DFT results

crystal	case	functional	remark	Gibbs energy of activation at 80 °C taken as the largest increase from the reactants or any preceding minimum [kJ mol⁻¹]	decadic logarithm of the Eyring–Polanyi rate per bond in s⁻¹ at 80 °C with the pre-formed etchant complex at 1 mol dm⁻³
aqueous cleavage of the Si-O bond of Si(OSi(OH)3)(OH)2-OSi(OH)3 (a cluster model of SiO2) by HF with H3O⁺	3 extra explicit H2O, [preassociated etchant] = 1 M, associative mechanism	ωB97M-V/SMD//B3LYP-D4	this method missed its lab check; the change with temperature is unreliable	67.1	2.9